Crystal, Space group, Case, Method, Remark, Result
orthorhombic RaPbF₆, "Cmme, no. 67", (110) surface plane, r2SCAN, -, E_surf 0.3 J/m^2
tetragonal Na₂HgSiO₄, "I4̄, no. 82", -, HSE06 with spin-orbit coupling where it matters, -, conduction-band effective mass 0.48 m₀
Ru3RhSb9Te3, R3, (13-41) surface, r2SCAN, may be polar, E_surf 1.0 J/m^2
tetragonal HfTaAl₆, "P4/mmm, no. 123", (101) surface plane, r2SCAN, -, work function φ 4.3 eV
rhombohedral Nb₃Mo₃AlSi, "R3, no. 146", -, r2SCAN, -, mean imaginary relative permittivity ε″ due to interband transitions in the 800–2500 nm range 60.9; average 700–1350 nm optical absorption per particle volume for a small spherical nanoparticle in water 3.7 μm² per μm³; average 400–700 nm optical absorption per particle volume for a small spherical nanoparticle in water 9.3 μm² per μm³
orthorhombic CaIrAl, "Pnma, no. 62", spin-orbit: if heavy, "the Boltzmann equation for a metal (on r²SCAN's electron-phonon coupling, with PBEsol's spin-orbit correction)", -, "electron-phonon resistivity ρe-ph at room temperature 28.60 μΩ cm; ρph(300 K) along the best-conducting direction (r2SCAN, SOC-corrected where applicable) 25.98 μΩ cm; resistivity anisotropy ρ_max/ρ_min (r2SCAN, with any spin-orbit correction) 1.27; electron mean free path at room temperature 7.9 nm; Drude momentum relaxation time of electrons at room temperature in r2SCAN, with any spin-orbit coupling correction included 12.3 fs; 300 K resistivity of 8-nm-wide square nanowires from r2SCAN, corrected for spin-orbit interaction where applicable 37.5 μΩ cm"
rucklidgeite (PbBi₂Te₄), "R3̄m, no. 166", (0001) surface plane, r²SCAN+rVV10, -, E_surf 0.1 J/m^2
HgBeTe2, Pna21, (100) surface, r²SCAN+rVV10, -, E_surf 0.3 J/m^2
triclinic Al₉O₁₂(NO₂)F₂, "P1̄, no. 2", -, HSE06, -, theoretical bandgap energy 4.8 eV
YPaO4, I41/amd, -, r2SCAN, -, D_calc 8.26 g/cc; E_hull (compound itself excluded from the hull) -156 meV per atom; atomisation energy per atom 7.66 eV per atom
orthorhombic CsDySiS₄, "P2₁2₁2₁, no. 19", temperature: 300, Boltzmann equation in r²SCAN+rVV10, -, "orientation-averaged phonon thermal conductivity at room temperature from r²SCAN Boltzmann transport calculations 1.01 W m⁻¹ K⁻¹; worst-direction phonon thermal conductivity kph at room temperature (Boltzmann transport, r2SCAN) 0.52 W m⁻¹ K⁻¹; lattice thermal conductivity anisotropy ratio κ_max/κ_min at room temperature (BTE, r2SCAN) 2.96; mean phonon Γ/ω (r2SCAN+vdW, 300 K) 2.2 %; proportion of κ_lat due to interband phonon tunnelling at room temperature (r2SCAN with vdW interactions) 10 %"
cubic Cu₃As (tricopper arsenide), "I4̄3d, no. 220", -, r2SCAN, -, rigidity modulus 41.8 GPa; E-modulus 112 GPa
orthorhombic TlTiO(AsO₄), "Pna2₁, no. 33", -, r2SCAN, -, V/N 15 Å³ per atom
orthorhombic Tl₄RaSe₇, "Pmn2₁, no. 31", -, r²SCAN+rVV10, -, D_calc 7.20 g/cc; E_hull (compound itself excluded from the hull) 63 meV per atom; atomisation energy per atom 3.09 eV per atom
tetragonal TaNb₂B₃O₁₂, "I4₁/amd, no. 141", -, HSE06, -, theoretical bandgap energy 4.5 eV
orthorhombic W₃MoAl₄B₄, "Pmm2, no. 25", -, "r²SCAN, with independent particles", -, "k (film, λ = 365 nm) 2.44; refractive index n of the film at 365 nm 4.05"
trigonal TiAg₇Cd₃Al₃B₄, "P3m1, no. 156", -, r2SCAN, -, D_calc 7.88 g/cc; E_hull (compound itself excluded from the hull) 71 meV per atom; atomisation energy per atom 3.70 eV per atom; density of states at the Fermi level 0.28 per eV per atom
trigonal Zr₃C₂N, "P3̄m1, no. 164", spin-orbit: if heavy, r2SCAN, -, "ρph(300 K) along the best-conducting direction (r2SCAN, SOC-corrected where applicable) 10.50 μΩ cm; resistivity anisotropy ρ_max/ρ_min (r2SCAN, with any spin-orbit correction) 1.72; ρph(77 K) from Ziman's formula (r2SCAN, with any SOC correction) 0.70 μΩ cm; relative increase in electron-phonon resistivity with temperature at room temperature in r²SCAN (spin-orbit correction included, if any) 0.496 % per K; Drude momentum relaxation time of electrons at room temperature in r2SCAN, with any spin-orbit coupling correction included 15.1 fs; unscreened free-carrier plasma energy (r2SCAN meta-GGA, any SOC correction included) 5.16 eV"
CuScSe2, C2/m, -, r2SCAN, -, V/N 21 Å³ per atom
MgNi3B2, P6/mmm, -, r2SCAN, -, bulk modulus B 201 GPa
trigonal LiSb₃Te₂, "P3̄m1, no. 164", -, r²SCAN+rVV10, -, bulk modulus B 42 GPa
CaGe3Te4, R3m, -, r²SCAN+rVV10, -, V/N 29 Å³ per atom
trigonal Li₃C₁₂Te, "P3̄m1, no. 164", -, r2SCAN, -, V/N 12 Å³ per atom
tetragonal Ta₃WSe₂, "P4mm, no. 99", "gap: HSE06, wavelength: 365, period: 100, width: 30, height: 150", "Meep, on r²SCAN", -, wire-grid PER at 365 nm 28.6 dB; transmittance of the wire-grid polariser at a wavelength of 365 nm 65 %
monoclinic PaRuGe, "P2₁/m, no. 11", -, r2SCAN, -, rms group velocity of electrons at the Fermi energy 2.20 10⁵ m/s
orthorhombic YMoN₂, "Pnma, no. 62", (111) surface plane, r2SCAN, -, E_surf 2.1 J/m^2
InGa3S4, P3m1, -, Boltzmann equation in r²SCAN+rVV10, -, "fraction of the phonon thermal conductivity carried by interband tunneling at room temperature (r2SCAN BTE) 0.00 %; maximum-to-minimum directional phonon thermal conductivity ratio at room temperature from vdW-corrected r²SCAN 20.6; lattice thermal conductivity along the least conductive direction at room temperature (dispersion-corrected r2SCAN) 1.27 W m⁻¹ K⁻¹; mean phonon Γ/ω (r2SCAN+vdW, 300 K) 0.6 %; orientation-averaged phonon thermal conductivity at room temperature from r²SCAN Boltzmann transport calculations 17.88 W m⁻¹ K⁻¹"
rhombohedral Th₄C₃Sb, "R3̄m, no. 166", spin-orbit: if heavy, "Ziman's formula (on r²SCAN's electron-phonon coupling, with PBEsol's spin-orbit correction)", -, "relative increase in electron-phonon resistivity with temperature at room temperature in r²SCAN (spin-orbit correction included, if any) 0.385 % per K"
TaP, P-6m2, (20-21) surface, r2SCAN, -, E_surf 2.6 J/m^2
tetragonal Be₂GeO₄, "I4̄2d, no. 122", -, "r²SCAN, at 300 K with vibrations", -, vibrationally corrected r²SCAN volume at room temperature 8.77 Å³ per atom
orthorhombic Cs₂MnO₃, "Cmce, no. 64", -, r²SCAN+U, -, theoretical bandgap energy 0.8 eV
tetragonal TaCo₄Ga₃, "I4/mmm, no. 139", -, r2SCAN, -, bulk modulus B 199 GPa